compound, space group, system, theory, result, experiment
BaMg2Au3, P4/mmm, -, LDA, density of states within about 0.4 eV of the Fermi energy 0.433 states/eV per atom, -
Ta3MoS7Se, R3m, "neutral S vacancy (site 4 of 7), 36-atom cell", HSE06+D3(BJ), density of states within about 0.4 eV of the Fermi energy 0.358 states/eV per atom, -
ZrGa₂Al, "I-4m2, No. 119", "neutral Ga_Al center, supercell of 36 atoms", r2SCAN+SOC, density of states within about 0.4 eV of the Fermi energy 0.284 states/eV per atom, -
θ-tantalum(III) nitride, -, -, r2SCAN, density of states within about 0.4 eV of the Fermi energy 0.039 states/eV per atom; Voigt–Reuss–Hill shear modulus 259.2 GPa; modulus of elasticity (Hill average) 627.4 GPa; elastic stiffness constant C11 681.9 GPa; elastic stiffness constant C12 212.2 GPa; elastic stiffness constant C13 150.8 GPa, TaN (hcp): Young's modulus = 575.6 GPa
δ′-niobium(III) nitride, "P6₃/mmc, No. 194", "Ge_Nb center, 1-in-18 replacement", r2SCAN+SOC, density of states within about 0.4 eV of the Fermi energy 0.244 states/eV per atom, -
SrLaO, "P-1, No. 2", "neutral V_La center (site 2 of 2), supercell of 36 atoms", vdW-DF2, density of states within about 0.4 eV of the Fermi energy 0.936 states/eV per atom, -
Ca2LaCu4Si4, Immm, "neutral Cu vacancy (4-fold site), 33-atom cell", LDA, density of states within about 0.4 eV of the Fermi energy 0.467 states/eV per atom, -
CaCuO₂, "P4/mmm, No. 123", -, AM05, density of states within about 0.4 eV of the Fermi energy 0.210 states/eV per atom, -
Pt₃Ni₃Ge₄, "Amm2, No. 38", "neutral V_Ge center (next to 4 Ni and 4 Pt), supercell of 30 atoms", AM05, density of states within about 0.4 eV of the Fermi energy 0.452 states/eV per atom, -
TaVW₄Mo₂, "P-4m2, No. 115", "Nb_Ta center, 1-in-4 replacement", r2SCAN, density of states within about 0.4 eV of the Fermi energy 0.435 states/eV per atom, -
Pt3Si, Pnma, "As substituting for Si, 1 in 8", r2SCAN, density of states within about 0.4 eV of the Fermi energy 0.317 states/eV per atom, -
Ni₅AgIn₉, "P31m, No. 157", "Cd_In center (next to 1 Ag, 6 In and 4 Ni), 11.1% Cd doping", r2SCAN+rVV10, density of states within about 0.4 eV of the Fermi energy 0.321 states/eV per atom, -